Simulation summary

According to DFT-r2SCAN, an O atom (bonded to 1 In and 2 Ga at 1.80 to 2.18 Å) in amorphous In-Ga oxide (In:Ga = 1:5) (defect-free, quenched sample 6) (remark: such values missed their lab check; a learned potential made the glass) has a C_Q (e²qQ/h) of ¹⁷O of 5.24 MHz and a η_Q of 0.36.
According to optB88-vdW//rev-vdW-DF2, the elementary reaction SiH₂I₂* → SiH₂I* + I* on Si-terminated WSi₂(112) (tetragonal phase) at a preadsorbed Si coverage of 14.5 nm⁻² (supercell area of 1.24 nm²) (remark: not checked against measurements; the surface itself rearranges; the layer rearranges into a lower form than its reference; an adsorbed state may be short-lived; the search may have missed a lower arrangement of the layer) has a reaction energy at infinite separation of the adsorbed species of -1.27 eV.
According to r2SCAN molecular dynamics, the recoil ejection of H2O from the surface of amorphous HfO2 with 6.7 OH per nm², then modified (added HF: 6.7 per nm²) (H₂O given 1.017 eV along the outward surface normal as one unit, without covalent bonds to the substrate, H the outermost atom, 1.19 nm² cell, T = 0 K, one MD run) (remark: may be off, as the trajectory didn't conserve energy well; a learned potential made the glass) has a maximum atomic displacement in the slab as the H₂O clears the surface of 0.62 Å.
At the DFT-r2SCAN level, an O atom (bonded to 4 In; 3.23 Å from the defect) at an O vacancy holding one H (charge -1; as H on metal; the missing O was bonded to 3 In and 1 Ga; nearest metals Ga at 1.6 Å, In at 1.8 Å, In at 2.3 Å, In at 2.7 Å and In at 3.4 Å) in amorphous In-Ga-Zn oxide (In:Ga:Zn = 3:1:1) (remark: such values missed their lab check; a learned potential made the glass; metals trap two of the electrons, and in HSE06 such forms are almost never as stable as charge +1) shows a C_Q (e²qQ/h) of ¹⁷O of 3.69 MHz and a η_Q of 0.44.
At the r2SCAN+rVV10 level, the band of the bend of NH bonded to N and two Rh (the higher in wavenumber of 2 such; one mode per cell) at the reacting site after the step N2H4 → NHNH2* + H* (N2H4 dissociates at a bond to H) on clean Rh(111) surface (1.0 nm² surface cell) (remark: such values missed their lab check in r2SCAN+rVV10; the product may have lower forms) shows a harmonic vibrational frequency of 1312 1/cm and a harmonic wavenumber after deuteration (H → D) of 1026 1/cm.
According to HSE06 on r2SCAN geometries, an In atom (bonded to 5 O and 1 H; to 6 O without the defect; 2.02 Å from the defect) at an O vacancy holding one H (charge +1; as H on metal; the missing O was bonded to 1 In, 2 Ga and 1 Zn; nearest metals Ga at 1.9 Å, In at 2.4 Å, Zn at 2.5 Å, Ga at 2.6 Å and Ga at 3.5 Å) in non-crystalline In–Ga–Zn oxide with [In]:[Ga]:[Zn] = 3:2:1 (remark: such values missed their lab check, which had only other elements; a learned potential made the glass) has a ¹¹⁵In quadrupolar coupling constant C_Q of 267 MHz.
At the r2SCAN+rVV10 level, the band of the antisymmetric Hf-N stretch of N bonded to two C and Hf (mixed with the torsion of CH3 bonded to N; skeletal bend at N bonded to two C and Hf; 2 modes per cell) at the reacting site after the step C-H* + Hf(NMe2)4 → C-Hf(NMe2)3* + HNMe2 on diamond(111), with one H on each top C atom (0.9 nm² cell) (remark: not checked against measurements; the product may have lower forms; less sure, as it couples to atoms that were held) shows an integrated IR absorption intensity per cell, polarised along the surface normal of 1.5 km/mol.
According to ωB97M-V/SMD//B3LYP-D4, the aqueous oxidation of the Si-Si bond of SiF3-SiH3 (a cluster model of silicon) by peracetic acid with HF (3 further explicit waters, etchant at 1 mol/L, its parts already together, multistep oxidation) (remark: this method missed its lab check) has a Gibbs free energy of association of the separated reactants into the reactant complex at 25 °C of 22.8 kJ/mol, a Gibbs activation energy ΔG‡ of TS1 measured from the separate reactants (3 H transfers with formation of the Si-O bond, 25 °C) of 33.4 kJ/mol, a ΔG(INT) vs. separated reactants (adduct, 25 °C) of 24.9 kJ/mol, a Gibbs free energy of TS2 (Si–O bond formation, Si–Si and O–O bond cleavage) relative to the separated reactants at 25 °C of 50.8 kJ/mol and a Gibbs energy ΔG of the post-reactive complex relative to the reactants at infinite separation (25 °C) of -548.1 kJ/mol.
At the rev-vdW-DF2 level, (CH₃)₂NNH₂* dissociation to CH₃N(CH₂)NH₂* + H* on C₂H₅/Ru(0001) with 4.9 C₂H₅ species/nm² (supercell area of 1.02 nm²) (remark: this method missed its lab check on clean surfaces' barriers; the layer has a lower arrangement that the search missed; the search may have missed a lower arrangement of the layer; any barrier to entering the layer is left out) shows a transition-state energy referenced to the vapour-phase reactant of -0.10 eV.
According to harmonic transition-state theory on rev-vdW-DF2, the reaction TaH(NH3)Cp2* → TaH(NH2)Cp2* + H* on N-terminated ε-TaN(10-11) (remark: this method missed its lab check on barriers; an adsorbate's ring lies on the surface, and has nearly left its metal) has a log10(k_1/s⁻¹), forward step, T = 200 °C of 7.4, a log10(k_1/s⁻¹), forward step, T = 300 °C of 8.3, a log10(k_1/s⁻¹), forward step, T = 400 °C of 9.0 and a log10 of the site-normalized backward rate constant in s⁻¹ at unit coverages, 300 °C of -5.7.
At the r2SCAN ΔSCF on r2SCAN+rVV10 geometries level, an N atom (in C4H14N2OZr; bonded to H, 2 C and Zr; donating an H bond to O) of the adsorbed product of the step O-Zr(NMe2)3* + H2O → O-Zr(NMe2)2(OH)* + HNMe2 (earlier: Zr(NMe2)4 binds at O-H and loses NMe2 as HNMe2) on Ta₂O₅ (amorphous, 4.7 surface OH per nm²) (adsorbate coverage of 0.79 per nm²) (remark: its lab check passed, but had no case like this; one small patch, and a learned potential made the glass; the surface is metastable, as it has a lower form; one NMe2 had taken a further hydrogen beforehand, which the equation doesn't show; the product may have lower forms) shows a N 1s BE (vs. E_vac of the adsorbate-free surface, one-point calibration to experiment) of 404.72 eV.
At the LDA on PBEsol geometries level, La randomly substituted for Si in LaSi₂ (No. 141) (6.2 defects per 100 lattice sites, i.e. 9% of the Si sublattice) (remark: from only two cells; the lattice partly rebuilt itself on relaxing; a cell changed shape, which a film might not allow) shows a N(E_F) of 0.55 states/(eV atom).
At the DFT-PBEsol level, polar orthorhombic (Pca21) ZrO2 with Ti on 12.5% of the cation sites (clamped to the polar phase's (001) plane at -2% biaxial strain, in its own lowest orientation, one quasi-random Zr28Ti4O64 cell) (remark: not checked against measurements) shows a min(a_pc, b_pc, c_pc) of 4.907 Å, a second-longest pseudocubic lattice parameter of 5.136 Å and a long-axis lattice parameter of the pseudocubic cell of 5.260 Å.
According to DD-PBE0 on HSE06 geometries, the complex formed by Si-site B and an O-on-N antisite in Si₂N₂O (No. 36) (charge -1, spin 1/2, about C1 symmetry, nucleus: N with 1 B at 1.54 Å and 2 Si at 1.70 to 1.71 Å, 1.54 Å from the atom with the most spin) (remark: this charge is never the stable one) has an isotropic hyperfine parameter A_iso of ¹⁴N of 13.2 MHz, an axial part b of the ¹⁴N hyperfine interaction (A∥ = a_iso + 2b) of 2.55 MHz, a ¹⁴N nuclear quadrupole coupling constant of -2.12 MHz and a spin-up minus spin-down electron count in the atom's Voronoi cell of 0.060 electrons.
At the HSE06 on r2SCAN geometries level, an O atom (neighbours Ga at 1.88 Å (which has 4 O), Zn at 1.95 Å (3 O), In at 2.16 Å (5 O); 2.08 Å from the defect) at an O vacancy holding one H (charge -1; as H on metal; the missing O was bonded to 1 In, 1 Ga and 1 Zn; nearest metals Ga at 1.7 Å, In at 2.0 Å, Zn at 2.2 Å, Ga at 3.2 Å and Ga at 3.7 Å) in non-crystalline In–Ga–Zn oxide with [In]:[Ga]:[Zn] = 1:4:1 (remark: such values missed their lab check; a learned potential made the glass; metals trap two of the electrons, and in HSE06 such forms are almost never as stable as charge +1) shows a C_Q (e²qQ/h) of ¹⁷O of 4.90 MHz and a η_Q of 0.27.
At the r2SCAN ΔSCF level, the complex formed by Au at a substitutional site and Se at a substitutional site in Si-I (charge -1, atom: Se with 3 Si at 2.42 Å and 1 Au at 2.73 Å, part of the defect) (remark: such values missed their lab check, which had only other elements; one k-point can split like atoms by about 0.3 eV) shows an initial-state Se 3d binding-energy shift with respect to the Se_Si defect with charge 0 of -0.17 eV.
According to DFT-r2SCAN, the ZrAl₃ (110) surface (No. 139) (D023 structure, 17.0 Å slab, relaxed in the 1×1 cell, a cut that shares one atomic plane's atoms between the two sides, with Al outermost on both sides, for the Zr atom 1.22 Å below the outermost atom) (remark: r2SCAN probably overstates the clean faces' magnetism) has an outward displacement from the ideal bulk position of -0.03 Å, a lateral atomic relaxation from the bulk-truncated position of 0.07 Å, a Bader charge of 0.89 e and a closest Zr-Al contact of 2.795 Å.
According to optB88-vdW//rev-vdW-DF2, the reaction MoF5* → MoF4* + F* on Si-terminated tetragonal MoSi2(112) precovered with 6.5 Cl per nm² (1.24 nm² cell) (remark: the same calculation in rev-vdW-DF2 missed its lab check on clean surfaces' barriers; the surface itself rearranges; the layer rearranges into a higher form than its reference, and a lower one may exist; may include a further rebuilding of the surface; it binds differently on the clean surface) has an E_TS(covered) − E_TS(clean), both relative to the gas phase of 1.87 eV.
At the PBEsol ΔSCF on r2SCAN geometries level, the complex formed by W-site Re and the Se vacancy in 2H-WSe₂ (No. 194) (2H polytype, at the measured lattice, charge -1, atom: W with 5 Se at 2.49 to 2.59 Å and 1 W at 2.87 Å, 2.4 Å from the defect) (remark: such values missed their lab check, which had only other elements) shows a ΔE_B(W 4f) relative to the perfect crystal of -0.69 eV.
According to ωB97M-V/SMD//B3LYP-D4, the intermediate in the aqueous cleavage of the Si-N bond of SiF3-NHSiH3 (a cluster model of silicon nitride) by water (no further explicit waters, etchant at 1 mol/L, associative path; at this point: adduct) has a Wiberg bond index (WBI) for the Si-N bond to the departing group of 0.43, an IAO atomic charge at the Si centre of 2.02 e, a q_IAO(leaving N) of -0.95 e and a Wiberg bond order of the new Si–O bond of 0.73.
According to CCSD(T)//ωB97X-D3(BJ), W(NH₂)₂F₄ + NH₃ → W(NH₂)₃F₃ + HF (gas-phase protonolysis) (remark: the same calculation in ωB97M-V missed its lab check on activation energies; its basis overbinds saddles with such heavy atoms, so the barrier is probably too low) has a Δ‡H at 298 K (singlet PES, referenced to separated reactants) of 64.4 kJ/mol.
According to ωB97M-V//r2SCAN+rVV10, the etch reaction SnF4(s) + Htfac(g) → SnF3(tfac)(g) + HF(g) (tfac = trifluoroacetylacetonate) of SnF₄ (bulk) (I4/mmm) (remark: only r2SCAN+rVV10 has a lab check's verdict) has an overall reaction energy per atom removed of 1.62 eV.
According to HISS, V_Si near the fully strained Si₀.₅Ge₀.₅/Si(001) heterointerface (7.5 Å on the Si side of interface 1, site bonded to 4 Si atoms) (remark: one site in one model; the same calculation in HSE06 missed its lab check) has an effective correlation energy U (negative for negative-U behavior), charge state +1 of 0.26 eV, an effective correlation energy U (negative for negative-U behavior), charge state 0 of 0.43 eV and an effective correlation energy U (negative for negative-U behavior), charge state -1 of 0.32 eV.
According to transition-state theory on rev-vdW-DF2//r2SCAN+rVV10, the ligand transfer O* + COF2 → O-COF* + F*, which hands F to a top Zr atom (originally bonded to 6 O) on bare (-111) surface of monoclinic ZrO₂ (1.33 nm² supercell) (remark: not checked against measurements; a higher saddle may lie on the way; a lower path may exist; the ligand ends on another atom; the saddle covers only a later part of the step) has a log10 of the rate coefficient in s⁻¹ for crossing the activation barrier from the adsorbed state, 150 °C of 10.6, a log10 of the rate coefficient in s⁻¹ for crossing the activation barrier from the adsorbed state, 250 °C of 10.9 and a log10 of the rate coefficient in s⁻¹ for crossing the activation barrier from the adsorbed state, 350 °C of 11.1.